First-principles data

Task: estimate the r2SCAN meta-GGA result for Ga1 Hf2 [I4/mcm].
Answer: energy of formation -0.47 eV/atom

Task: estimate the r2SCAN meta-GGA result for Cd1 Mg1 Se1 Te1 [P4mm] ((2+2) SL).
Answer: density 5.742 g/cm³, mean distance to the nearest neighbour 2.778 Å, lattice constant a 4.121 Å, lattice constant c 11.69 Å, mean distance from Te to its 6 nearest neighbours 2.982 Å and mean distance from Se to its 6 nearest neighbours 2.856 Å

Q: What does r2SCAN meta-GGA give for Cu2 In1 Ni2 Y1 [Imm2] ((1+1) SL)?
A: The volume is 14.9 Å³/atom.

Q: What does MACE-MPA-0 (machine-learned potential) give for Ba2 Mg1 S2 Se2 Sr1 [Pm] ((3+3) SL)?
A: The volume is 29.8 Å³/atom.

Q: What does DFT (PBEsol) give for Pb1 Ti3 [Pm-3n]?
A: The density of states within about 0.4 eV of the Fermi level is 1.473 states/eV per atom, the spin polarisation near the Fermi level is 2.22 %, the highest zone-centre vibration of the computed cell is 308.8 cm⁻¹ and the largest spin moment on one atom is 0.129 μB.

Q: What does r2SCAN meta-GGA give for Ga1 In1 P2 [P-42_1m] ((2+2) SL)?
A: The hole mass (harmonic mean over directions) is 0.292 m_e.

Q: What does LAK give for L12 Pt3Ag [Pm-3m]?
A: The density of states within about 0.4 eV of the Fermi level is 0.870 states/eV per atom.

Task: estimate the r2SCAN meta-GGA result for B4 Co3 Ir3 Sc2 [P6/mmm] ((1+1) SL) (remark: doubtful).
Answer: energy of formation -0.53 eV/atom

Task: estimate the vdW-DF-C09 result for Fe1 K1 O3 [Pm-3m].
Answer: net moment 0.80 μB/atom

Q: What does HSE06 hybrid DFT give for Mo2 Se4 Te4 Ti1 V1 [P3m1] ((1+1) SL)?
A: The net moment is 0.09 μB/atom.

Q: What does HSE06 hybrid DFT give for C2 Ge1 Sn1 V4 [P-3m1] ((2+2) SL)?
A: The calculated band gap is 0.00 eV.

Task: estimate the DFT-LDA result for FeIr4ZnGa2 [P4/mmm].
Answer: longitudinal speed of sound in a polycrystal 5.007 km/s, transverse speed of sound in a polycrystal 2.528 km/s and elastic Debye temperature 357.5 K